Calculated properties

initially bare rutile GeO2(110), after adsorbing 1.9 HCl per nm², 1.07 nm² cell | r²SCAN+rVV10 (remark: from a provisional projection; sensitive to the slab's thickness) | average H–O ICOHP of added H bonded to 1 O: -8.91 eV | mean ICOBI per H–O bond, added H with 1 O neighbors: 0.73